Simulation summary

When a RuAl(001)/KNbO3(001)/RuAl(001) capacitor (P4mm film, Ru-terminated electrodes) under short-circuit boundary conditions (16 cation planes thick, ending in NbO2 below and KO above, CsCl-type RuAl strained to fit the film, abrupt single-domain model, polarized away from the top interface, planes counted from the interface that the polarization points away from) is calculated with r2SCAN+rVV10 (remark: not checked against measurements; the electrode is strained by up to 5.8%), the out-of-plane polar displacement of cations relative to anions in cation layer 1 is 0.35 Å, the out-of-plane polar displacement of cations relative to anions in cation layer 2 is 0.10 Å, the out-of-plane polar displacement of cations relative to anions in cation layer 3 is 0.11 Å, the out-of-plane polar displacement of cations relative to anions in cation layer 4 is 0.13 Å, the out-of-plane polar displacement of cations relative to anions in cation layer 5 is 0.08 Å and the out-of-plane polar displacement of cations relative to anions in cation layer 6 is 0.13 Å. We ran r2SCAN+rVV10 on the TiN/AlN/TiN stack in short circuit ((0001)-oriented wurtzite film, Ti-terminated (111) electrodes) (8 cation planes thick, rock-salt TiN strained to fit the film, abrupt single-domain model, with 1/3 N added for each outermost cation at its top interface, polarized away from the top interface, planes counted from the interface that the polarization points away from) (remark: not checked against measurements) and found that its out-of-plane polar displacement of cations relative to anions in cation layer 1 is 0.54 Å, its out-of-plane polar displacement of cations relative to anions in cation layer 2 is 0.59 Å, its out-of-plane polar displacement of cations relative to anions in cation layer 3 is 0.58 Å, its out-of-plane polar displacement of cations relative to anions in cation layer 4 is 0.58 Å, its out-of-plane polar displacement of cations relative to anions in cation layer 5 is 0.58 Å and its out-of-plane polar displacement of cations relative to anions in cation layer 6 is 0.58 Å. We ran r2SCAN+rVV10 on an IrAl(001)/PbZr0.5Ti0.5O3(001)/IrAl(001) capacitor (P4mm film, Ir-terminated electrodes) under short-circuit boundary conditions (17 cation planes thick, ending in (Zr,Ti)O2, ordered alloy, CsCl-type IrAl strained to fit the film, abrupt single-domain model, planes counted from the interface that the polarization points away from) (remark: not checked against measurements; the electrode is strained by up to 5.7%) and found that its out-of-plane polar displacement of cations relative to anions in cation layer 1 is 0.27 Å, its out-of-plane polar displacement of cations relative to anions in cation layer 2 is 0.38 Å, its out-of-plane polar displacement of cations relative to anions in cation layer 3 is 0.31 Å, its out-of-plane polar displacement of cations relative to anions in cation layer 4 is 0.41 Å, its out-of-plane polar displacement of cations relative to anions in cation layer 5 is 0.31 Å and its out-of-plane polar displacement of cations relative to anions in cation layer 6 is 0.41 Å. We ran r2SCAN+rVV10 on a shorted capacitor of wurtzite Al0.67Sc0.33N (0001) between Ti-ended TiN(111) electrodes (8 cation planes thick, ordered alloy with zigzag chains of the rarer cation, rock-salt TiN strained to fit the film, abrupt single-domain model, with Sc in place of all the outermost cations at its top interface, polarized away from the top interface, planes counted from the interface that the polarization points away from) (remark: not checked against measurements; the electrode is strained by up to 5.6%) and found that its out-of-plane polar displacement of cations relative to anions in cation layer 1 is 1.00 Å, its out-of-plane polar displacement of cations relative to anions in cation layer 2 is 0.69 Å, its out-of-plane polar displacement of cations relative to anions in cation layer 3 is 0.57 Å, its out-of-plane polar displacement of cations relative to anions in cation layer 4 is 0.57 Å, its out-of-plane polar displacement of cations relative to anions in cation layer 5 is 0.57 Å and its out-of-plane polar displacement of cations relative to anions in cation layer 6 is 0.57 Å. When the ZrN/Zn0.67Mg0.33O/ZrN stack in short circuit ((0001)-oriented wurtzite film, N-terminated (111) electrodes) (8-cation-plane alloy film, zigzag-chain minority-cation order, ZrN (rock salt) strained to match, abrupt contacts, single-domain state, planes indexed from the contact P points away from) is calculated with r2SCAN+rVV10 (remark: not checked against measurements; an electrode reconstructed), the out-of-plane polar displacement of cations relative to anions in cation layer 1 is 0.58 Å, the out-of-plane polar displacement of cations relative to anions in cation layer 2 is 0.60 Å, the out-of-plane polar displacement of cations relative to anions in cation layer 3 is 0.59 Å, the out-of-plane polar displacement of cations relative to anions in cation layer 4 is 0.59 Å, the out-of-plane polar displacement of cations relative to anions in cation layer 5 is 0.59 Å and the out-of-plane polar displacement of cations relative to anions in cation layer 6 is 0.59 Å. We ran r2SCAN+rVV10 on a NiAl(001)/PbZr0.5Ti0.5O3(001)/NiAl(001) capacitor (P4mm film, Ni-terminated electrodes) under short-circuit boundary conditions (16 cation planes thick, ending in (Zr,Ti)O2 below and PbO above, ordered alloy, CsCl-type NiAl strained to fit the film, abrupt single-domain model, polarized toward the top interface, planes counted from the interface that the polarization points away from) (remark: not checked against measurements) and found that its out-of-plane polar displacement of cations relative to anions in cation layer 1 is 0.35 Å, its out-of-plane polar displacement of cations relative to anions in cation layer 2 is 0.41 Å, its out-of-plane polar displacement of cations relative to anions in cation layer 3 is 0.34 Å, its out-of-plane polar displacement of cations relative to anions in cation layer 4 is 0.45 Å, its out-of-plane polar displacement of cations relative to anions in cation layer 5 is 0.34 Å and its out-of-plane polar displacement of cations relative to anions in cation layer 6 is 0.45 Å. When ferroelectric t-PbTiO3(001) (P4mm) between (001)-oriented silver plates with no voltage across them (film of 16 cation layers, bottom termination TiO2, top termination PbO, face-centred cubic Ag electrodes matched to the film lattice, ideal abrupt interfaces, single-domain, P directed away from the bottom interface, planes numbered from the bottom interface) is calculated with r2SCAN+rVV10 (remark: not checked against measurements; the electrode is strained by up to 5.0%), the out-of-plane polar displacement of cations relative to anions in cation layer 1 is 0.33 Å, the out-of-plane polar displacement of cations relative to anions in cation layer 2 is 0.32 Å, the out-of-plane polar displacement of cations relative to anions in cation layer 3 is 0.29 Å, the out-of-plane polar displacement of cations relative to anions in cation layer 4 is 0.36 Å, the out-of-plane polar displacement of cations relative to anions in cation layer 5 is 0.28 Å and the out-of-plane polar displacement of cations relative to anions in cation layer 6 is 0.36 Å.